Relaxed structures from a DFT study of an adatom of Pt on free-standing monolayer 1T-HfSe2

They can include metastable forms and reference structures, such as a clean host or a free molecule. Learned potentials proposed many of the starting structures, and made any amorphous part.

A slab (Hf36PtSe72, charge +1, net moment 1 μB), relaxed in r2SCAN+rVV10:
109
Lattice="22.5286 0 0 -11.2643 19.5103 0 0 0 19" pbc="T T F"
Se 9.389 1.066 7.722
Se 3.744 4.327 7.727
Se 7.504 4.321 7.699
Se 11.274 4.32 7.699
Se 15.034 4.327 7.728
Se 1.851 7.571 7.746
Se 5.624 7.583 7.695
Se 9.388 7.579 7.681
Se 13.154 7.582 7.694
Se 16.926 7.571 7.744
Se -3.742 10.835 7.737
Se -0.008 10.835 7.738
Se 3.743 10.843 7.713
Se 7.507 10.847 7.692
Se 11.27 10.846 7.692
Se 15.035 10.843 7.712
Se -5.627 14.1 7.737
Se -1.875 14.091 7.735
Se 1.877 14.1 7.738
Se 5.633 14.116 7.744
Se 9.389 14.104 7.727
Se 13.145 14.117 7.743
Se -3.76 17.335 7.742
Se 0.01 17.335 7.742
Se 1.825 1.054 7.849
Se 5.609 1.064 7.752
Se 13.169 1.064 7.751
Se 16.954 1.055 7.849
Se -0.055 4.298 7.849
Se 18.833 4.297 7.849
Se -1.875 7.564 7.785
Se -7.526 17.352 7.785
Se 3.776 17.352 7.785
Se 20.653 1.075 7.874
Se 7.519 17.403 7.853
Se 11.259 17.404 7.852
Hf 7.514 6.504 9.244
Hf 11.264 6.504 9.244
Hf 9.389 9.75 9.238
Hf 13.144 9.749 9.247
Hf 5.634 9.75 9.248
Hf 5.649 3.247 9.284
Hf 9.389 3.249 9.256
Hf 13.128 3.247 9.284
Hf 1.913 3.269 9.291
Hf 16.865 3.269 9.292
Hf 3.76 6.517 9.282
Hf 15.018 6.516 9.281
Hf -1.876 9.749 9.311
Hf -5.627 9.755 9.281
Hf 1.876 9.756 9.282
Hf -7.501 13.001 9.278
Hf -3.75 13.003 9.293
Hf 0 13.003 9.294
Hf 3.75 13.002 9.28
Hf 7.5 12.989 9.281
Hf 11.279 12.988 9.28
Hf 9.389 16.206 9.296
Hf -5.632 16.254 9.313
Hf -1.876 16.252 9.297
Hf 1.88 16.255 9.313
Hf -3.75 19.502 9.289
Hf 0.001 19.502 9.289
Hf 3.762 0 9.356
Hf 15.017 0 9.356
Hf 0.008 6.502 9.354
Hf 18.77 6.502 9.353
Hf 5.631 16.247 9.352
Hf 13.146 16.246 9.352
Hf 18.785 0.001 9.493
Hf 22.522 0.001 9.494
Hf 20.653 3.235 9.502
Se 7.524 2.171 10.835
Se 11.254 2.171 10.834
Se 5.65 5.425 10.82
Se 9.389 5.421 10.803
Se 13.127 5.426 10.82
Se 3.771 8.68 10.828
Se 7.516 8.665 10.8
Se 11.262 8.665 10.799
Se 15.006 8.681 10.827
Se -5.633 11.917 10.843
Se 1.882 11.917 10.845
Se 5.632 11.903 10.828
Se 9.389 11.895 10.816
Se 13.146 11.902 10.826
Se 3.794 2.187 10.876
Se 14.985 2.187 10.876
Se 1.923 5.445 10.872
Se 16.854 5.446 10.872
Se -3.764 8.69 10.873
Se 0.012 8.69 10.874
Se -1.876 11.927 10.856
Se -7.494 15.147 10.873
Se 3.743 15.148 10.874
Se 7.508 15.119 10.873
Se 11.271 15.118 10.872
Se -3.748 15.167 10.858
Se -0.003 15.167 10.858
Se -5.608 18.419 10.878
Se -1.875 18.424 10.851
Se 1.857 18.42 10.878
Se -1.876 5.453 10.956
Se -9.352 18.396 10.954
Se 5.601 18.397 10.953
Se 0.214 2.292 11.081
Se 18.562 2.294 11.085
Se 9.389 18.156 11.11
Pt 20.651 1.058 11.319

A slab (Hf36PtSe72, charge +1, net moment 1 μB), relaxed in r2SCAN+rVV10:
109
Lattice="22.5286 0 0 -11.2643 19.5103 0 0 0 19" pbc="T T F"
Se 5.611 1.07 7.744
Se 9.392 1.071 7.713
Se 13.171 1.069 7.746
Se 3.744 4.33 7.727
Se 7.506 4.329 7.691
Se 11.275 4.33 7.695
Se 15.035 4.329 7.729
Se 1.854 7.577 7.744
Se 5.624 7.588 7.691
Se 9.395 7.592 7.68
Se 13.16 7.59 7.699
Se -3.743 10.838 7.743
Se -0.009 10.838 7.738
Se 15.036 10.85 7.723
Se 3.745 10.851 7.712
Se 7.509 10.852 7.694
Se 11.275 10.854 7.699
Se -5.628 14.103 7.744
Se -1.877 14.092 7.737
Se 1.877 14.103 7.738
Se 5.633 14.125 7.746
Se 9.389 14.108 7.729
Se -3.76 17.336 7.739
Se 0.01 17.337 7.739
Se -1.875 7.567 7.786
Se 16.927 7.577 7.752
Se 13.147 14.124 7.753
Se -7.526 17.356 7.787
Se 3.776 17.356 7.786
Se 1.821 1.06 7.854
Se 16.958 1.055 7.85
Se 20.658 1.088 7.876
Se -0.049 4.299 7.854
Se 18.828 4.303 7.851
Se 7.515 17.411 7.85
Se 11.263 17.406 7.852
Hf 9.392 3.256 9.247
Hf 7.515 6.507 9.236
Hf 11.264 6.506 9.243
Hf 5.638 9.759 9.247
Hf 9.389 9.754 9.243
Hf 7.518 -0.001 9.281
Hf 11.266 -0.002 9.283
Hf 13.13 3.25 9.282
Hf 1.922 3.278 9.296
Hf 5.655 3.252 9.279
Hf 16.866 3.273 9.294
Hf 3.765 6.524 9.279
Hf 15.017 6.52 9.284
Hf -5.625 9.762 9.29
Hf -1.872 9.757 9.314
Hf 1.88 9.764 9.279
Hf 13.145 9.757 9.256
Hf -7.5 13.01 9.291
Hf -3.748 13.011 9.298
Hf 0.003 13.012 9.294
Hf 3.753 13.01 9.282
Hf 7.502 12.999 9.282
Hf 11.277 12.997 9.285
Hf 9.39 16.223 9.295
Hf -5.628 16.263 9.315
Hf -1.872 16.26 9.295
Hf 1.884 16.263 9.311
Hf 3.768 0.005 9.354
Hf 15.017 0.007 9.355
Hf -3.756 6.509 9.357
Hf 0.01 6.513 9.353
Hf -9.383 16.256 9.358
Hf 5.636 16.254 9.355
Hf -0.004 0.007 9.496
Hf 18.788 0.009 9.502
Hf -1.874 3.245 9.496
Se 7.529 2.178 10.827
Se 11.25 2.178 10.828
Se 5.658 5.435 10.815
Se 9.391 5.428 10.799
Se 13.129 5.432 10.82
Se 3.772 8.684 10.826
Se 7.518 8.672 10.798
Se 11.264 8.672 10.803
Se 15.01 8.681 10.835
Se 1.885 11.924 10.844
Se 5.633 11.907 10.828
Se 9.391 11.906 10.82
Se 13.145 11.911 10.835
Se -1.873 18.433 10.845
Se 3.807 2.195 10.873
Se 14.975 2.194 10.873
Se 16.862 5.443 10.877
Se 1.926 5.452 10.872
Se -3.759 8.695 10.879
Se 0.018 8.698 10.874
Se -5.629 11.925 10.852
Se -1.872 11.932 10.859
Se 7.509 15.124 10.873
Se 11.267 15.134 10.878
Se -7.491 15.16 10.88
Se -3.744 15.175 10.86
Se -0.002 15.174 10.857
Se 3.745 15.157 10.875
Se -5.601 18.43 10.875
Se 1.857 18.427 10.875
Se -1.867 5.465 10.955
Se -9.343 18.414 10.956
Se 5.603 18.41 10.957
Se 0.235 2.304 11.111
Se 18.56 2.29 11.085
Se 9.385 18.181 11.085
Pt 20.676 1.099 11.32

A slab (Hf36PtSe72, charge +1, net moment 1 μB), relaxed in r2SCAN+rVV10:
109
Lattice="22.5286 0 0 -11.2643 19.5103 0 0 0 19" pbc="T T F"
Se 11.264 17.133 7.537
Se 11.264 10.774 7.744
Se 15.017 10.802 7.749
Se 9.379 14.011 7.687
Se 13.149 14.011 7.686
Se -5.631 14.084 7.724
Se -1.876 14.106 7.739
Se 1.878 14.106 7.74
Se 5.631 14.084 7.726
Se -7.509 17.369 7.741
Se 7.51 17.369 7.742
Se 5.63 1.123 7.825
Se 9.382 1.097 7.817
Se 13.147 1.096 7.818
Se 16.9 1.123 7.826
Se 1.907 1.209 7.8
Se 20.622 1.208 7.8
Se 11.265 4.315 7.833
Se 9.383 7.544 7.805
Se 13.146 7.544 7.804
Se -1.871 7.578 7.81
Se 1.872 7.578 7.811
Se 5.64 7.57 7.807
Se 16.889 7.57 7.806
Se -3.757 10.829 7.754
Se 0.001 10.841 7.758
Se 3.757 10.829 7.756
Se 7.512 10.802 7.751
Se -3.752 17.374 7.76
Se 0.001 17.369 7.77
Se 3.753 17.373 7.761
Se 3.711 4.329 7.923
Se 7.486 4.318 7.851
Se 15.043 4.318 7.851
Se 18.818 4.329 7.922
Se 0 4.299 7.957
Hf 11.265 19.34 8.838
Hf 9.37 16.15 9.213
Hf 13.159 16.15 9.212
Hf 3.779 0.001 9.332
Hf 18.751 0.001 9.332
Hf -5.627 9.747 9.328
Hf 5.627 9.747 9.33
Hf 9.387 9.729 9.329
Hf 13.143 9.729 9.328
Hf -1.881 9.777 9.325
Hf 1.881 9.777 9.326
Hf 11.265 12.945 9.27
Hf -3.749 13.009 9.287
Hf 0 13.014 9.296
Hf 3.75 13.009 9.289
Hf 7.493 12.963 9.283
Hf 15.036 12.963 9.281
Hf -5.62 16.245 9.275
Hf 5.62 16.245 9.276
Hf -1.874 16.259 9.309
Hf 1.874 16.259 9.31
Hf 7.516 0 9.363
Hf 11.265 0 9.364
Hf 15.014 -0.001 9.364
Hf 9.388 3.25 9.399
Hf 13.141 3.25 9.398
Hf 5.64 3.266 9.444
Hf 16.889 3.266 9.444
Hf -3.762 6.528 9.385
Hf 3.762 6.528 9.385
Hf 7.514 6.502 9.391
Hf 11.265 6.491 9.379
Hf 15.015 6.502 9.391
Hf 0 6.561 9.4
Hf -1.871 3.3 9.559
Hf 1.871 3.299 9.56
Se 13.141 11.92 10.85
Se 11.265 15.142 10.786
Se -7.528 15.161 10.815
Se 7.529 15.161 10.816
Se -9.412 18.321 10.804
Se 9.413 18.322 10.805
Se 11.265 2.15 10.943
Se 9.389 5.418 10.947
Se 13.14 5.418 10.946
Se -3.758 8.726 10.908
Se 0 8.736 10.915
Se 3.758 8.726 10.909
Se 7.507 8.689 10.908
Se 11.265 8.676 10.903
Se 15.022 8.689 10.907
Se -5.632 11.941 10.86
Se 5.633 11.941 10.861
Se 9.388 11.92 10.85
Se -1.879 11.953 10.864
Se 1.879 11.953 10.865
Se -3.767 15.175 10.851
Se 0 15.179 10.863
Se 3.768 15.175 10.853
Se -5.655 18.39 10.882
Se -1.883 18.406 10.903
Se 1.884 18.406 10.904
Se 5.655 18.391 10.883
Se 3.752 2.105 10.982
Se 7.513 2.143 10.959
Se 15.016 2.144 10.959
Se 18.777 2.105 10.982
Se 5.633 5.441 10.966
Se 16.896 5.441 10.965
Se -1.908 5.549 10.995
Se 1.908 5.549 10.995
Pt 0.001 0.476 11.25
Se 0 2.814 11.463

A slab (Hf36PtSe72, charge +2, net moment 2 μB), relaxed in HSE06:
109
Lattice="22.623 0 0 -11.3115 19.5921 0 0 0 19" pbc="T T F"
Se 9.422 1.085 7.72
Se 13.216 1.08 7.727
Se 3.777 4.357 7.734
Se 7.534 4.352 7.726
Se 11.31 4.352 7.707
Se 15.08 4.356 7.698
Se 5.651 7.62 7.733
Se 9.421 7.623 7.719
Se 13.198 7.623 7.707
Se 16.985 7.608 7.727
Se -3.76 10.881 7.724
Se 0 10.878 7.732
Se 3.773 10.884 7.736
Se 7.539 10.889 7.734
Se 11.31 10.893 7.726
Se 15.083 10.891 7.72
Se -1.883 14.149 7.724
Se 9.427 14.144 7.734
Se -5.658 14.161 7.734
Se 1.892 14.154 7.732
Se -3.78 17.413 7.735
Se 0.009 17.409 7.724
Se 1.837 1.065 7.83
Se 5.635 1.084 7.756
Se 17.025 1.061 7.803
Se 20.745 1.085 7.841
Se -0.038 4.319 7.82
Se 18.906 4.319 7.803
Se -1.877 7.598 7.757
Se 1.877 7.605 7.753
Se 5.665 14.165 7.754
Se 13.191 14.172 7.756
Se -7.56 17.427 7.778
Se 3.794 17.42 7.758
Se 7.553 17.467 7.82
Se 11.309 17.47 7.83
Hf 16.908 3.3 9.237
Hf 1.948 3.301 9.27
Hf 5.685 3.263 9.312
Hf 9.428 3.266 9.275
Hf 13.17 3.263 9.277
Hf -3.775 6.545 9.317
Hf 0.007 6.546 9.334
Hf 7.548 6.534 9.291
Hf 11.308 6.534 9.272
Hf 3.785 6.556 9.313
Hf 15.071 6.556 9.277
Hf -5.65 9.805 9.271
Hf -1.883 9.8 9.296
Hf 1.883 9.806 9.291
Hf 5.658 9.795 9.295
Hf 9.428 9.789 9.291
Hf 13.197 9.796 9.275
Hf 7.527 13.038 9.314
Hf 11.329 13.038 9.312
Hf -7.528 13.059 9.287
Hf -3.765 13.063 9.284
Hf -0.002 13.063 9.286
Hf 3.762 13.06 9.291
Hf -9.413 16.313 9.349
Hf -5.65 16.324 9.31
Hf -1.883 16.323 9.284
Hf 1.883 16.324 9.297
Hf 5.647 16.315 9.335
Hf 9.428 16.256 9.271
Hf -7.522 19.589 9.349
Hf -3.762 19.584 9.287
Hf -0.004 19.583 9.271
Hf 3.757 19.59 9.317
Hf -1.884 3.272 9.428
Hf -11.302 19.588 9.442
Hf 7.537 19.589 9.428
Se 11.312 2.173 10.836
Se 15.067 2.197 10.844
Se 9.435 5.44 10.836
Se 13.195 5.444 10.824
Se 16.944 5.446 10.844
Se 7.545 8.706 10.849
Se 11.319 8.703 10.836
Se 15.086 8.711 10.836
Se -5.651 11.968 10.843
Se -1.884 11.976 10.849
Se -0.001 15.237 10.849
Se -1.878 18.503 10.843
Se 3.789 2.195 10.878
Se 7.557 2.173 10.853
Se 1.906 5.449 10.874
Se 5.667 5.447 10.855
Se -1.89 5.466 10.921
Se -3.777 8.718 10.857
Se 0.002 8.721 10.87
Se 3.77 8.717 10.862
Se 1.883 11.975 10.852
Se 5.648 11.97 10.862
Se 9.429 11.962 10.855
Se 13.209 11.963 10.853
Se -7.528 15.223 10.879
Se -3.761 15.233 10.853
Se 3.761 15.231 10.871
Se 7.546 15.219 10.874
Se 11.306 15.215 10.878
Se -9.406 18.493 10.942
Se -5.635 18.501 10.879
Se 1.874 18.505 10.857
Se 5.634 18.498 10.921
Se 0.194 2.294 11.074
Se 18.651 2.294 11.056
Se 9.423 18.279 11.074
Pt 20.733 1.092 11.302

A slab (Hf36PtSe72), relaxed in HSE06:
109
Lattice="22.623 0 0 -11.3115 19.5921 0 0 0 19" pbc="T T F"
Se 9.429 7.62 7.646
Se 5.629 1.064 7.729
Se 9.427 1.066 7.694
Se 13.226 1.065 7.731
Se 3.751 4.34 7.703
Se 7.534 4.34 7.662
Se 11.323 4.341 7.665
Se 15.104 4.342 7.709
Se 1.853 7.607 7.723
Se 5.643 7.618 7.661
Se 13.214 7.619 7.668
Se 17 7.607 7.73
Se -3.759 10.884 7.727
Se -0.012 10.884 7.723
Se 3.754 10.896 7.692
Se 7.538 10.9 7.667
Se 11.32 10.9 7.671
Se 15.101 10.896 7.699
Se -1.886 14.15 7.724
Se -5.652 14.161 7.731
Se 1.882 14.162 7.726
Se 5.652 14.185 7.732
Se 9.429 14.173 7.714
Se 13.203 14.184 7.737
Se -3.778 17.404 7.728
Se 0.008 17.405 7.727
Se 1.822 1.05 7.848
Se 17.031 1.052 7.847
Se -0.061 4.315 7.842
Se 18.915 4.316 7.845
Se -1.885 7.598 7.772
Se -7.56 17.424 7.781
Se 3.791 17.425 7.779
Se 7.543 17.485 7.85
Se 20.739 1.086 7.897
Se 11.312 17.486 7.853
Hf 9.428 3.265 9.218
Hf 3.773 6.542 9.25
Hf 7.543 6.531 9.203
Hf 11.312 6.531 9.207
Hf 5.657 9.795 9.217
Hf 9.427 9.795 9.209
Hf 13.198 9.795 9.225
Hf 3.773 0.006 9.347
Hf 15.083 0.005 9.347
Hf 1.91 3.278 9.279
Hf 5.668 3.261 9.253
Hf 13.188 3.261 9.256
Hf 16.947 3.277 9.282
Hf 0.007 6.529 9.339
Hf 15.082 6.54 9.257
Hf 18.848 6.527 9.342
Hf -5.652 9.798 9.27
Hf -1.884 9.792 9.298
Hf 1.884 9.799 9.263
Hf -7.536 13.062 9.275
Hf -3.768 13.062 9.286
Hf 0 13.062 9.282
Hf 3.768 13.062 9.268
Hf 7.532 13.054 9.26
Hf 11.322 13.053 9.264
Hf -5.658 16.329 9.305
Hf -1.884 16.325 9.285
Hf 1.89 16.328 9.303
Hf 5.661 16.323 9.349
Hf 9.427 16.299 9.288
Hf -3.768 19.588 9.268
Hf 0.001 19.589 9.269
Hf 13.192 16.322 9.352
Hf 18.871 0.009 9.524
Hf 22.609 0.009 9.528
Hf 20.74 3.246 9.521
Se 7.56 2.19 10.802
Se 11.294 2.189 10.804
Se 9.426 5.449 10.765
Se 5.678 5.455 10.785
Se 13.176 5.454 10.791
Se 3.79 8.716 10.799
Se 7.547 8.702 10.765
Se 11.306 8.702 10.769
Se 15.065 8.716 10.807
Se 5.657 11.949 10.805
Se 9.426 11.946 10.795
Se 13.197 11.95 10.811
Se -5.658 11.969 10.835
Se -1.883 11.978 10.845
Se 1.89 11.968 10.829
Se -3.762 15.234 10.848
Se -0.005 15.233 10.846
Se -1.885 18.509 10.832
Se 3.823 2.208 10.855
Se 15.033 2.205 10.857
Se 1.937 5.473 10.851
Se 16.92 5.471 10.856
Se -3.781 8.731 10.861
Se 0.016 8.731 10.857
Se -7.524 15.215 10.869
Se 3.755 15.212 10.864
Se 7.54 15.179 10.861
Se 11.313 15.18 10.864
Se -5.626 18.504 10.865
Se 1.857 18.502 10.864
Se -1.882 5.497 10.951
Se -9.378 18.478 10.959
Se 5.609 18.476 10.957
Se 0.221 2.309 11.077
Se 18.638 2.3 11.075
Se 9.422 18.253 11.082
Pt 20.747 1.09 11.354

A slab (Hf36PtSe72), relaxed in HSE06:
109
Lattice="22.623 0 0 -11.3115 19.5921 0 0 0 19" pbc="T T F"
Se 5.675 1.094 7.589
Se 9.445 1.089 7.588
Se 1.962 1.158 7.599
Se 3.796 4.382 7.583
Se 7.565 4.366 7.577
Se 11.344 4.359 7.61
Se 1.854 7.608 7.63
Se 5.664 7.628 7.585
Se 9.449 7.639 7.606
Se 13.223 7.63 7.643
Se -3.777 10.868 7.646
Se -0.027 10.871 7.623
Se 3.76 10.891 7.61
Se 7.546 10.893 7.629
Se -5.674 14.143 7.634
Se -1.899 14.14 7.609
Se 1.877 14.156 7.623
Se -3.773 17.408 7.597
Se 0.013 17.41 7.61
Se 13.229 1.085 7.651
Se 15.119 4.344 7.686
Se -1.905 7.586 7.69
Se 16.99 7.602 7.688
Se 11.32 10.923 7.666
Se 15.083 10.897 7.658
Se 5.659 14.185 7.684
Se 13.165 14.189 7.709
Se -7.573 17.407 7.661
Se 3.803 17.418 7.694
Se 20.674 1.086 7.828
Se -0.076 4.302 7.758
Se 18.909 4.294 7.821
Se 9.404 14.186 7.771
Se 17.078 1.03 7.864
Se 11.205 17.419 7.856
Se 7.586 17.486 7.907
Hf 7.586 0.002 9.139
Hf 0.176 0.068 9.115
Hf 5.706 3.277 9.148
Hf 9.453 3.271 9.141
Hf 1.97 3.361 9.144
Hf 7.559 6.536 9.143
Hf 3.853 0.016 9.19
Hf 11.339 -0.001 9.168
Hf 13.209 3.263 9.206
Hf -0.019 6.518 9.236
Hf 11.327 6.532 9.17
Hf 15.095 6.525 9.23
Hf 3.795 6.58 9.153
Hf -5.648 9.78 9.22
Hf -1.897 9.785 9.216
Hf 1.865 9.793 9.161
Hf 5.656 9.804 9.156
Hf 9.432 9.79 9.191
Hf 13.204 9.792 9.206
Hf 7.514 13.031 9.234
Hf -7.537 13.056 9.215
Hf -3.772 13.057 9.186
Hf -0.008 13.058 9.167
Hf 3.748 13.054 9.177
Hf -5.648 16.328 9.168
Hf -1.885 16.323 9.157
Hf 1.87 16.334 9.198
Hf 15.108 0.012 9.266
Hf 16.97 3.248 9.287
Hf 18.857 6.489 9.293
Hf 11.314 13.049 9.282
Hf -9.409 16.327 9.306
Hf 5.61 16.32 9.307
Hf 9.357 16.254 9.445
Hf 20.764 3.153 9.501
Hf 7.625 19.538 9.649
Se 3.833 2.212 10.713
Se 7.564 2.182 10.7
Se 11.292 2.176 10.728
Se 9.425 5.44 10.707
Se 1.945 5.468 10.747
Se 5.678 5.455 10.697
Se 3.769 8.711 10.719
Se 7.532 8.697 10.718
Se 11.307 8.697 10.745
Se -1.887 11.983 10.744
Se 1.866 11.965 10.729
Se -3.764 15.246 10.727
Se -0.024 15.229 10.73
Se -5.615 18.513 10.727
Se -1.893 18.502 10.711
Se 15.026 2.185 10.82
Se 13.177 5.446 10.756
Se 16.935 5.471 10.834
Se -3.774 8.738 10.796
Se 0.014 8.725 10.762
Se 15.076 8.718 10.775
Se 5.607 11.928 10.752
Se 9.409 11.934 10.788
Se -5.651 11.987 10.761
Se 13.216 11.96 10.792
Se -7.498 15.248 10.788
Se 3.706 15.198 10.788
Se 1.824 18.488 10.766
Se -9.363 18.571 10.771
Se -1.867 5.503 10.872
Se 7.43 15.105 10.885
Se 11.36 15.208 10.879
Se 5.492 18.454 10.924
Se 18.741 2.271 11.024
Se 0.199 2.422 11.001
Pt 21.317 0.516 11.136
Se 8.899 18.025 11.423

A slab (Hf36PtSe72, charge -1, net moment 1 μB), relaxed in r2SCAN+rVV10:
109
Lattice="22.5286 0 0 -11.2643 19.5103 0 0 0 19" pbc="T T F"
Se 7.502 4.322 7.724
Se 11.275 4.322 7.724
Se 5.616 7.587 7.724
Se 9.388 7.587 7.698
Se 13.16 7.587 7.724
Se 7.503 10.854 7.724
Se 11.273 10.855 7.724
Se 5.603 1.061 7.788
Se 9.388 1.062 7.755
Se 13.172 1.06 7.788
Se 3.729 4.32 7.775
Se 15.048 4.32 7.775
Se -1.876 7.564 7.841
Se 1.843 7.573 7.788
Se 16.933 7.573 7.788
Se -3.744 10.836 7.788
Se -0.009 10.836 7.787
Se 3.737 10.85 7.755
Se 15.04 10.85 7.755
Se -5.629 14.101 7.788
Se -1.877 14.091 7.784
Se 1.876 14.102 7.787
Se 5.627 14.128 7.788
Se 9.388 14.123 7.775
Se 13.148 14.128 7.788
Se -3.761 17.336 7.788
Se 0.009 17.336 7.787
Se -7.528 17.355 7.841
Se 3.777 17.355 7.84
Se 1.821 1.057 7.913
Se 16.955 1.057 7.912
Se 20.652 1.084 7.926
Se -0.051 4.299 7.913
Se 18.828 4.3 7.913
Se 7.517 17.407 7.912
Se 11.261 17.407 7.912
Hf 7.508 0.007 9.331
Hf 11.27 0.007 9.331
Hf 5.63 3.253 9.313
Hf 9.388 3.254 9.277
Hf 13.147 3.252 9.313
Hf 3.755 6.5 9.313
Hf 7.509 6.502 9.258
Hf 11.268 6.502 9.258
Hf 15.022 6.499 9.313
Hf 1.883 9.75 9.331
Hf 16.894 9.749 9.332
Hf 5.635 9.754 9.276
Hf 9.388 9.758 9.257
Hf 13.142 9.753 9.277
Hf -3.756 13.006 9.341
Hf 0.003 13.005 9.34
Hf 3.763 13.008 9.33
Hf 7.511 13.009 9.313
Hf 11.264 13.009 9.314
Hf 15.013 13.007 9.331
Hf -1.877 16.262 9.34
Hf 3.751 0.008 9.411
Hf 15.027 0.008 9.411
Hf 1.883 3.255 9.382
Hf 16.894 3.252 9.383
Hf 0.005 6.496 9.412
Hf 18.771 6.494 9.412
Hf -1.877 9.748 9.359
Hf -5.638 16.262 9.359
Hf 1.883 16.262 9.36
Hf 5.642 16.261 9.411
Hf 9.387 16.252 9.38
Hf 13.132 16.259 9.41
Hf 18.794 0.01 9.572
Hf 22.514 0.01 9.573
Hf 20.653 3.233 9.571
Se 9.388 5.429 10.82
Se 7.519 8.667 10.819
Se 11.257 8.667 10.82
Se 3.82 2.188 10.927
Se 7.53 2.183 10.863
Se 11.246 2.183 10.862
Se 14.957 2.188 10.927
Se 5.657 5.434 10.854
Se 13.119 5.433 10.854
Se 1.928 5.465 10.927
Se 16.849 5.465 10.928
Se -3.765 8.7 10.922
Se 0.013 8.7 10.922
Se 3.778 8.681 10.862
Se 14.998 8.681 10.863
Se -5.636 11.921 10.889
Se -1.876 11.932 10.902
Se 1.883 11.921 10.889
Se 5.636 11.9 10.862
Se 9.388 11.896 10.853
Se 13.14 11.899 10.862
Se 7.497 15.11 10.926
Se 11.28 15.11 10.927
Se -7.49 15.151 10.922
Se -3.746 15.171 10.901
Se -0.006 15.171 10.901
Se 3.737 15.15 10.922
Se -5.601 18.423 10.922
Se -1.876 18.432 10.889
Se 1.848 18.423 10.922
Se -1.876 5.472 11.025
Se -9.34 18.4 11.024
Se 5.587 18.4 11.024
Se 0.251 2.312 11.178
Se 18.526 2.311 11.178
Se 9.387 18.14 11.177
Pt 20.653 1.085 11.302

A slab (Hf36PtSe72, charge -1, net moment 1 μB), relaxed in HSE06:
109
Lattice="22.623 0 0 -11.3115 19.5921 0 0 0 19" pbc="T T F"
Se 9.426 1.066 7.73
Se 7.53 4.339 7.701
Se 11.323 4.339 7.697
Se 5.637 7.618 7.701
Se 9.426 7.621 7.673
Se 13.217 7.62 7.698
Se 3.751 10.897 7.73
Se 7.534 10.903 7.7
Se 11.321 10.904 7.701
Se 15.103 10.898 7.732
Se 5.623 1.065 7.77
Se 13.23 1.064 7.764
Se 3.739 4.336 7.758
Se 15.116 4.336 7.752
Se -1.884 7.594 7.821
Se 1.849 7.604 7.768
Se 17.007 7.605 7.766
Se -3.759 10.882 7.764
Se -0.01 10.882 7.763
Se -5.654 14.163 7.766
Se -1.885 14.151 7.758
Se 1.884 14.162 7.762
Se 5.652 14.191 7.767
Se 9.428 14.189 7.757
Se 13.203 14.192 7.771
Se -7.563 17.43 7.826
Se -3.78 17.409 7.765
Se 0.009 17.408 7.762
Se 3.794 17.428 7.819
Se 1.824 1.058 7.903
Se 17.031 1.058 7.897
Se 20.74 1.089 7.931
Se -0.056 4.316 7.901
Se 18.913 4.316 7.898
Se 7.547 17.485 7.899
Se 11.309 17.487 7.903
Hf 7.538 6.529 9.233
Hf 11.316 6.53 9.23
Hf 9.427 9.801 9.233
Hf 7.538 0.007 9.309
Hf 11.318 0.007 9.306
Hf 5.65 3.265 9.294
Hf 9.428 3.267 9.251
Hf 13.205 3.265 9.287
Hf 3.767 6.527 9.293
Hf 15.088 6.525 9.289
Hf -1.885 9.789 9.338
Hf 1.889 9.791 9.307
Hf 5.657 9.796 9.253
Hf 13.197 9.796 9.253
Hf 16.965 9.79 9.308
Hf -3.772 13.061 9.317
Hf 0.003 13.061 9.315
Hf 3.779 13.064 9.307
Hf 7.544 13.069 9.292
Hf 11.31 13.068 9.294
Hf 15.076 13.063 9.311
Hf -5.662 16.332 9.342
Hf -1.885 16.331 9.316
Hf 1.892 16.332 9.337
Hf 3.763 0.009 9.399
Hf 15.093 0.008 9.391
Hf 1.883 3.265 9.37
Hf 16.973 3.263 9.364
Hf 0.003 6.521 9.395
Hf 18.852 6.519 9.393
Hf 5.667 16.333 9.394
Hf 9.426 16.331 9.368
Hf 13.185 16.332 9.398
Hf 18.876 0.013 9.574
Hf 22.604 0.013 9.579
Hf 20.74 3.242 9.575
Se 7.563 2.193 10.84
Se 11.294 2.193 10.837
Se 5.681 5.458 10.832
Se 9.428 5.453 10.794
Se 13.174 5.456 10.827
Se 3.794 8.719 10.84
Se 7.55 8.704 10.795
Se 11.304 8.703 10.794
Se 15.061 8.717 10.839
Se 9.426 11.946 10.832
Se 13.194 11.949 10.842
Se 5.659 11.95 10.839
Se 3.835 2.2 10.913
Se 15.02 2.198 10.906
Se 1.935 5.489 10.912
Se 16.919 5.487 10.907
Se -3.782 8.738 10.901
Se 0.014 8.739 10.902
Se -5.659 11.971 10.867
Se -1.884 11.983 10.879
Se 1.89 11.972 10.865
Se -7.52 15.213 10.906
Se -3.76 15.235 10.88
Se -0.007 15.235 10.878
Se 3.751 15.213 10.901
Se 7.527 15.175 10.91
Se 11.325 15.175 10.913
Se -5.621 18.501 10.905
Se -1.883 18.51 10.865
Se 1.854 18.501 10.899
Se -1.885 5.503 11.015
Se -9.375 18.476 11.02
Se 5.603 18.475 11.014
Se 0.243 2.321 11.168
Se 18.611 2.315 11.161
Se 9.422 18.225 11.165
Pt 20.742 1.09 11.327
